Simulation summary

Compound & Space group & System & Method & Remark & Result \\
\hline
Ta$_{4}$Ga$_{2}$N & #55 & neutral Ta vacancy defect (15-fold site), 28 atoms/cell & r²SCAN+SOC & - & electronic DOS in a window of about ±0.4 eV centered on the Fermi energy 0.391 states/eV per atom \\
HfZrCSi & - & (110) slab, thickness ≈ 12 Å, indices referred to the ordered cell, Ti substituted for the outermost Si & HSE06 & doubtful & vacuum work function 3.08 eV \\
CsNbP$_{2}$O$_{8}$ & #12 & neutral H interstitial defect, 36-atom cell, μ$_{i}$ = μ$_{i}$(pure element) & HSE06 & doubtful: it includes the strain energy of another functional's geometry & E$_{form}$ 0.78 eV \\
IrIn$_{3}$ & #62 & (110) facet, 11.1 Å thick & vdW-DF-C09 & - & vacuum work function 4.15 eV \\
MgPbSnS$_{3}$ & #156 & neutral antisite Pb on the Sn sublattice, 24-atom cell, μ$_{i}$ = μ$_{i}$(pure element) & r²SCAN+SOC & - & E$_{form}$ -0.32 eV \\
CsScS$_{2}$ & #194 & (11-20) facet, 9.6 Å thick & r2SCAN & - & E$_{surf}$ 0.46 J/m² \\
NbPt$_{2}$ & #71 & - & HSE06 & - & electronic DOS in a window of about ±0.4 eV centered on the Fermi energy 0.429 states/eV per atom \\
Cs$_{2}$NaLi$_{3}$As$_{2}$ & #6 & Sr atom occupying a Na lattice site, on 1 of 4 sublattice sites & vdW-DF-cx & doubtful: it includes the strain energy of another functional's geometry & energy of substitution 0.25 eV \\